SiH2I2 adsorbed on Ni-terminated δ-Ni2Si(100) (axes b < a < c) precovered with 13.4 Si per nm², 1.05 nm² cell by RPBE//rev-vdW-DF2 (remark: the same calculation in rev-vdW-DF2 missed its lab check on clean surfaces) => E_ads (negative if bound) 0.29 eV
Al0.25Ga0.75N/SiO2 heterostructure formed on the polar surfaces of Al0.25Ga0.75N, Al atom (bonded to 4 N at 1.87 to 1.89 Å; 1.9 Å from the defect's centre; 1.4 Å into the Al0.25Ga0.75N from the interface at the N face (000-1) of Al0.25Ga0.75N) at an N dangling bond (backed by two Al and one Ga) (charge 0; spin moment 1 μB; 1.0 Å into the Al0.25Ga0.75N from the interface at the N face (000-1) of Al0.25Ga0.75N) in a stack by HSE06 ΔSCF (remark: atoms' shifts narrowly missed their lab check; one small model of the interface; the mean of any spin-split line; the frozen core made Al's shifts 12% off in test molecules) => Al 2p chemical shift relative to the same atom in the absence of the defect -0.02 eV
monoclinic HfO2 (space group P21/c, No. 14), fluorine atom occupying an oxygen lattice site neighboring a scandium atom occupying a hafnium lattice site, charge +1, spin 1/2, on the O site with 3 Hf at a mean 2.08 Å, about C1 symmetry, nucleus: Hf with 7 O at 2.04 to 2.23 Å, 2.23 Å from the atom with the most spin by HSE (remark: the isotropic part lacks core polarization) => smallest-magnitude principal value of the ¹⁷⁷Hf hyperfine tensor -13.4 MHz, intermediate-magnitude principal value of the ¹⁷⁷Hf hyperfine tensor -14.3 MHz, largest-magnitude principal value of the ¹⁷⁷Hf hyperfine tensor -15.8 MHz
single Rh atom adsorbed at an A-type, square-microfaceted step of Re(0001) by transition-state theory on r2SCAN+rVV10 (remark: this method missed its lab check on barriers) => per-path rate constant for adatom hopping on the terrace at 25 °C 1500 s⁻¹, per-path rate constant for adatom hopping on the terrace at 100 °C 110000 s⁻¹, per-path rate constant for adatom hopping on the terrace at 250 °C 1.5e+07 s⁻¹, per-path rate constant for adatom hopping on the terrace at 400 °C 2.4e+08 s⁻¹
bare Au(111), ordered monolayer of the carboxylic acid C12H25NO2 (R-COOH → RCOO* + ½ H2, R = 11-aminoundecyl), 3.92 molecules per nm², 2 per cell by r2SCAN+rVV10 on rev-vdW-DF2 geometries (remark: not checked against measurements; without the herringbone reconstruction) => grafting energy per molecule from the vapour onto the ungrafted surface (favourable when negative) -0.83 eV, bare-surface work function Φ_0 5.30 eV
amorphous mixed oxide of indium, gallium and zinc in the atomic proportions 1:3:6, O atom (bonded to 4 Zn; 3.19 Å from the defect) at interstitial H (charge +1; as a hydroxyl; nearest metals Ga at 2.4 Å, Zn at 2.6 Å, Zn at 2.6 Å, Ga at 2.8 Å and Zn at 3.1 Å) by HSE06 on r2SCAN geometries (remark: such values missed their lab check; a learned potential made the glass; the sign means little, as η is near 1) => ¹⁷O quadrupolar coupling constant C_Q -1.82 MHz
a single Co adatom on Al(111) with Ta in a quarter of its top layer by r2SCAN+rVV10 (remark: the adatom is metastable, as it's lower once it enters or rearranges the surface; functionals disagree on its spin; the added element's arrangement is assumed) => distance to the closest Ta atom at the energetically most favorable site 2.29 Å, adatom z coordinate at its ground-state site, with the clean surface's topmost atom at z = 0 1.50 Å, Bader partial charge at the energetically preferred site -1.10 e, adatom local spin magnetic moment, magnitude, by Hirshfeld analysis at the energetically most favorable site 1.64 μB
BP (space group F-43m, No. 216), under uniaxial tension along [100], all other stress components relaxed by r²SCAN => length of the most stretched B–P bond at 27.5% tensile strain 2.152 Å
the aqueous cleavage of the Si-Si bond of SiH(SiH3)2-SiH3 (a cluster model of silicon) by OH⁻, 1 further explicit water, etchant at 1 mol/L, associative path by PBE0-D3(BJ)/SMD//B3LYP-D4 (remark: this method missed its lab check; with so few waters the barrier may be far off) => effective activation Gibbs energy at 25 °C (maximum rise above the lowest preceding minimum, reactants included) 38.6 kJ/mol, decadic logarithm of the Eyring–Polanyi rate per bond in s⁻¹ at 25 °C with etchant at 1 mol dm⁻³ 6.0
La2O3(0001) (hexagonal, hydroxylated, 10.0 OH/nm²), O atom (in AlClHO; bonded to H and Al; accepting an H bond from O) of the adsorbed product of the step O-AlCl2* + H2O → O-AlCl(OH)* + HCl (earlier: AlCl3 monomer binds at O-H and loses Cl as HCl), θ = 0.83 nm⁻² by PBEsol ΔSCF on r2SCAN+rVV10 geometries (remark: its lab check passed, but had no case like this; one of several forms of this termination; the surface is metastable, as it has a lower form; the substrate's O line converged slowly; the product may have lower forms; a little less sure, as it converged slowly) => XPS chemical shift of O 1s from the substrate component 3.29 eV
the reaction Zr(N(CH3)2)3Cp(g) + 5/2 [AlCl3]2(g) + 15/2 H2(g) → ZrAl3(s) + 2 AlHCl2(g) + 3 CH3NCH2(g) + 5/2 C2H4(g) + 11 HCl(g) by r2SCAN+rVV10//rev-vdW-DF2 (remark: this method missed its lab check, putting depositions too far uphill) => ΔE_el for the reaction 20.30 eV, free energy change of the reaction at 200 °C, 1 bar of each gas 14.06 eV, free energy change of the reaction at 300 °C, 1 bar of each gas 12.82 eV, free energy change of the reaction at 400 °C, 1 bar of each gas 11.60 eV
luzonite Ga0.75Al0.25As, indium atom occupying a gallium lattice site, ordered alloy by r²SCAN => Bader charge of the In atom in charge state 0 0.83 e
bond-breaking step that turns adsorbed C2H6 into adsorbed C2H5 plus hydrogen adatom on Al/Ru-terminated RuAl(110) by optB88-vdW//rev-vdW-DF2 (remark: not checked against measurements) => reaction energy relative to isolated adsorbed species, without coadsorbate interactions 0.00 eV
NiSi(010) (Pnma, b < a and b < c) with 7.1 N atoms per nm² adsorbed on the clean surface, reaction 1/2 N2(g) → N(surface), 1.13 nm^2 surface supercell by rev-vdW-DF2//r2SCAN+rVV10 (remark: not checked against measurements; a rebuilt layer, which a real surface needn't reach; the starting surface has a lower form) => coverage-averaged reaction energy, 0 → this coverage -1.03 eV, incremental reaction energy, averaged from 3.5 per nm² up to this coverage -1.03 eV
amorphous In-Ga-Zn oxide (In:Ga:Zn = 2:1:3), random atom, defect-free by LAK ΔSCF on r2SCAN geometries (remark: not checked against measurements; a learned potential made the glass) => average In 3d binding energy shift of 14 sites with respect to the In average in the defect-free film -0.05 eV, In 3d core-level shift (CLS) from the mean In 3d BE of the defect-free film, minimum across 14 sites -0.71 eV, In 3d core-level shift (CLS) from the mean In 3d BE of the defect-free film, maximum across 14 sites 0.31 eV, site-to-site variation (1σ) in the In 3d core-level shift across 14 sites 0.29 eV, In 3d BE shift vs. the defect-free film's In mean (average of the 4 sites with 5 O as bonded neighbors) 0.08 eV, In 3d BE shift vs. the defect-free film's In mean (average of the 9 sites with 6 O as bonded neighbors) -0.09 eV
rutile (TiO2), gallium atom occupying a titanium lattice site neighboring a gallium atom occupying a titanium lattice site, charge -1, spin 1/2, about C2 symmetry, nucleus: O with 3 Ti at 1.94 to 2.00 Å, 2.74 Å from the atom with the most spin, mean of 4 alike by PBEsol on HSE06 geometries (remark: this charge is never the stable one) => isotropic hyperfine parameter a for ¹⁷O -2.21 MHz, anisotropic ¹⁷O hyperfine coupling constant b (A∥ = a + 2b) -5.44 MHz, ¹⁷O NQCC 1.15 MHz, spin density integrated over the atom's Voronoi cell 0.033 electrons
InF3(01-12), ligand transfer F* + SiBr4 → Br* + SiFBr3, which hands Br to a top In atom (originally bonded to 6 F), 1.17 nm^2 surface supercell by ωB97M-V//r2SCAN+rVV10 (remark: not checked against measurements) => binding energy of the reactant on the surface before reaction (negative if bound) -0.49 eV, reaction energy ΔE = E(separated products) − E(separated reactants) -1.04 eV, E(adsorbed products) − E(separated reactants) -1.32 eV, desorption energy of the volatile product 0.27 eV
amorphous ternary oxide containing indium and zinc in a mole ratio of 1 to 1, O atom (of those within 4 Å) whose 1s level changes most at an O vacancy (charge 0) by HSE06 ΔSCF on r2SCAN geometries (remark: not checked against measurements; a learned potential made the glass; some sites may ionize in a larger cell; some sites aren't minima in HSE06; some sites include a lasting rearrangement of the glass) => average O 1s binding energy of the 7 sites bonded to 1 In and 3 Zn minus the average for O in the defect-free film 0.12 eV
reaction RuCp2(g) + CH3OH(g) → Ru(s) + 2 CpH(g) + HCHO(g) by r2SCAN+rVV10//rev-vdW-DF2 (remark: this method missed its lab check, putting depositions too far uphill) => free energy change of the reaction at 400 °C, 1 bar of each gas 0.11 eV
aqueous-phase scission of the tin–oxygen bond in Sn(OH)3-OSn(OH)3 (a molecular model for SnO2) by the HF2⁻ ion, extra explicit waters: 3, etchant: 1 M, path: new group binds to the metal first by r2SCAN-D4/SMD//B3LYP-D4 (remark: this method missed its lab check; includes the metal's uptake of water; the metal may hold too few waters; forms with a further bridge, which can be much lower, were left out) => Gibbs free energy of the product complex relative to the separated reactants at 25 °C -147.6 kJ/mol
(0001)-oriented β-Si3N4 with surface concentrations of 6.0 × 10¹⁴ OH/cm² and 6.0 × 10¹⁴ NH/cm², surface N atom (bonded to 2 H and 2 Si; donating 2 H bonds to O; 1.3 Å below the adsorbate-free surface's top heavy atom) beside intact adsorbed AlCl3, θ = 0.67 nm⁻² by HSE06 ΔSCF on r2SCAN+rVV10 geometries (remark: its lab check passed, but had no case like this; the surface is metastable, as it has a lower form; a bond of the surface opens) => N 1s core-level binding energy (CLBE, from the surface's pre-adsorption vacuum level, aligned to one measured peak) 405.70 eV, XPS chemical shift of N 1s from the substrate component 2.80 eV
AlN, scandium atom occupying an aluminum lattice site neighboring hydrogen in an interstitial position, N↑ − N↓ equivalent to 0 μB at q = +1 and 1 μB at q = 0, higher-lying local minimum at q = 0 by HISS (remark: one charge is never the lowest (negative U)) => mass-weighted atomic displacement between the relaxed +1 and 0 charge states 1.71 amu^½ Å, ΔR_max between charge states +1 and 0 0.18 Å
balanced reaction 5 Mo(CO)6 + 6 SiH2I2 → Mo5Si3 + 3 SiI4 + 30 CO + 6 H2 (solid Mo5Si3, all other species gaseous) by RPBE//rev-vdW-DF2 (remark: this method missed its lab check, putting depositions too far uphill) => ΔE_el for the reaction 20.04 eV, free energy change of the reaction at 200 °C, 1 bar of each gas 0.21 eV, free energy change of the reaction at 300 °C, 1 bar of each gas -3.54 eV, free energy change of the reaction at 400 °C, 1 bar of each gas -7.25 eV
HfN (space group Fm-3m, No. 225), calcium atom occupying a hafnium lattice site, Δμ_i ≤ 0 and vacancy E_f ≥ 0 as the only bounds on the rich limits, no limits from other compounds by r²SCAN (remark: not checked against measurements) => solution energy of Ca under Hf-rich conditions, relative to bulk Ca -0.16 eV, solution energy of Ca under N-rich conditions, relative to bulk Ca -1.04 eV